Simulation summary

FePt4 (I4/m), (110) surface, 8.7 Å film; PBEsol; surface energy γ: 2.5 J/m^2
Cs<sub>2</sub>MgBr<sub>4</sub> (I4/mmm); LDA; stiffness matrix element C33: 48.09 GPa; stiffness matrix element C44: 2.99 GPa; maximum phonon frequency at Γ (simulation cell): 240.4 cm^-1; VRH Poisson's ratio: 0.346; polycrystalline longitudinal elastic wave velocity v<sub>l</sub>: 2.865 km s⁻¹; transverse acoustic velocity v<sub>T</sub> in polycrystalline form: 1.391 km s⁻¹
SmPdZn (P-62m), (10-10) surface, 6.2 Å film; SevenNet-l3i5 (machine-learned potential); surface energy γ: 0.9 J/m^2
ordered GaP<sub>0.25</sub>As<sub>0.5</sub>Sb<sub>0.25</sub> (P3m1), Sn incorporated on the Sb sublattice (site 1 of 2), 1 out of 6; HSE06; computed energy gap between occupied and unoccupied states: 0.000 eV
Fe<sub>2</sub>CrCSn (P4/mmm), Mn incorporated on the Cr sublattice, doped with 16.7% manganese; PBEsol; lattice parameter a: 3.826 angstrom; c-axis lattice parameter: 3.865 angstrom; ⟨d<sub>NN</sub>⟩ (dopant site, 2-fold coordination): 1.918 angstrom; change in average atomic volume: -0.251 %
ordered Sn<sub>0.125</sub>Ge<sub>0.3125</sub>Si<sub>0.5625</sub> (P1), neutral missing Sn atom (next to 1 Ge and 3 Si), 32-site supercell, all Δμ = 0 relative to the elemental phases; SCAN+rVV10 (remark: doubtful: it includes the strain energy of another functional's geometry); defect formation energy: 2.0 eV
CePd2Al7In (Cm, monoclinic); PET-OMat-S (machine-learned potential); K<sub>0</sub>: 86 GPa
NbFe<sub>2</sub> (Fd-3m), Cu incorporated on the Fe sublattice, 1 out of 16; PBEsol; DOS within ~0.4 eV of E<sub>F</sub>: 1.280 states/eV per atom; spin polarization ratio near the Fermi energy: -1.35 %; maximum local spin moment: 1.189 Bohr magnetons
Sn<sub>2</sub>Te<sub>5</sub> (C2/m), (010) face, 6.4 Å thick film; r2SCAN; mean nearest-neighbour distance: 2.856 angstrom; slab thickness d between the centres of the outermost atoms: 5.379 angstrom; smallest interatomic separation: 2.781 angstrom
ordered CuIn<sub>0.5</sub>Ga<sub>0.5</sub>SeTe (C2); HSE06; computed VBM–CBM gap: 1.0 eV
NbWGeSi<sub>3</sub> (P4mm); r2SCAN; lattice parameter a: 3.261 angstrom; c-axis lattice parameter: 8.109 angstrom
NiPtBi<sub>2</sub> (P-3m1); mBEEF; computed VBM–CBM gap: 0.0 eV
ordered LiIn<sub>0.5</sub>Ga<sub>0.5</sub>S<sub>2</sub> (I-4); PBEsol+D3(BJ)+SOC; electron band mass: 0.31 m0
ordered Hf<sub>1.5</sub>Zr<sub>0.5</sub>Rh (P4/mmm); PBEsol; DOS within ~0.4 eV of E<sub>F</sub>: 0.825 states/eV per atom
AgIn<sub>5</sub>Sb (I4mm), (100) face, 8.2 Å thick film; HSE12s (remark: doubtful: the cells may differ in a second way, such as a distortion that only some of them made, so their differences needn't come from the stated change); DOS within ~0.2 eV of E<sub>F</sub>: 0.428 states/eV per atom
Ta<sub>2</sub>O<sub>5</sub> (Pmmn), Ge incorporated on the O sublattice (site 1 of 3), doped with 10% germanium; r2SCAN; lattice parameter a: 3.772 angstrom; b: 14.68 angstrom; c-axis lattice parameter: 3.852 angstrom; ⟨d<sub>NN</sub>⟩ (dopant site, 2-fold coordination): 2.635 angstrom; change in average atomic volume: 10.30 %